DFT results

| Crystal | Case | Functional | Remark | Substitution energy of Zn for Si relative to bulk Zn and bulk Si [eV] | Segregation energy relative to the equivalent site 4.6 Å below the surface (negative if this site is favored) [eV] |
|---|---|---|---|---|---|
| Zn in place of one Si atom 2.8 Å below the Si/Ti-terminated C54-TiSi2(131) surface | axes a < b < c | RPBE on rescaled rev-vdW-DF2 geometries | the same calculation in rev-vdW-DF2 missed its lab check on pure metals | 1.06 | -0.02 |